Calculated properties

formula; space group; case; theory; remark; result
monoclinic Ge₃PbSi₃Sn; Pm; +2% biaxial strain in the (001) plane, other dimensions held; PBEsol; -; calculated band gap 0.0 eV
rhombohedral AgK₄RbSb₂; R3̄m; -; vdW-DF3-opt1; -; mean electron mass 0.18 m_e
hexagonal FeSi (iron monosilicide); P6/mmm; -; r2SCAN; -; "density of states within about 0.2 eV of the Fermi level 0.527 states/eV per atom; largest spin moment on one atom 1.547 μB"
trigonal BaO₈TiV₂; P3̄m1; -; r2SCAN; -; mean electron mass 1.09 m_e
rhombohedral Cu₂I₆Te; R3̄; -; r2SCAN+D4; -; calculated smallest direct gap 1.231 eV
orthorhombic AgCoEr; Imma; -; PBEsol; -; volume 17 Å³/atom
tetragonal OS₂SbY; P4/nmm; -; HSE06+D3(BJ); -; volume 19 Å³/atom
Al4N3P; P-43m; -; vdW-DF-cx; -; volume 13 Å³/atom
trigonal RhRu₂Sc₃; P3̄m1; -; PET-OMAD-S (machine-learned potential); -; "shear modulus (Hill average) 59.70 GPa; Young's modulus (Hill average) 156.8 GPa; highest zone-centre vibration of the computed cell 254.5 cm⁻¹; energy of mixing from ScRh and ScRu in the Pm-3m structure -26.72 meV/atom; Poisson's ratio (Hill average) 0.314; longitudinal speed of sound in a polycrystal 5.360 km/s"
triclinic ordered NaAlSe₀.₅S₁.₅; P1; -; PBEsol; -; "hole mass (harmonic mean over directions) 0.644 m_e; shear modulus (Hill average) 14.26 GPa; Young's modulus (Hill average) 35.42 GPa; highest zone-centre vibration of the computed cell 485.0 cm⁻¹; energy of mixing from NaAlSe2 and NaAlS2 in the C2/c structure 3.321 meV/atom; Poisson's ratio (Hill average) 0.241"
TiHfMoC3; Imm2; -; r2SCAN; -; energy of formation -0.7 eV/atom
tetragonal C₆HfNb₃Ta₂; P4mm; -; PET-MAD-S 1.6 (machine-learned potential); -; "shear modulus (Hill average) 154.3 GPa; Young's modulus (Hill average) 383.6 GPa; elastic constant C11 452.6 GPa; elastic constant C12 220.6 GPa; elastic constant C13 78.56 GPa; elastic constant C33 581.8 GPa"
CsRbCd2P2; P4mm; -0.8% biaxial strain in the (001) plane; r2SCAN+D4+SOC; -; volume 28 Å³/atom
tetragonal CaN₂Ti; I4̄2d; -; PBEsol+DMFT; -; "largest lasting moment of a d shell in the paramagnet 0.042 μB; largest instantaneous moment of a d shell 1.377 μB"
monoclinic ordered Cs₀.₅K₀.₅LiO; Cm; -; MACE-MPA-0 (machine-learned potential); without LO-TO splitting; top optical phonon 634 cm-1
tetragonal Cu₂Ta; I4/mmm; -; HISS+SOC; -; "density of states within about 0.2 eV of the Fermi level 0.627 states/eV per atom; mean Fermi velocity 6.095 10⁵ m/s"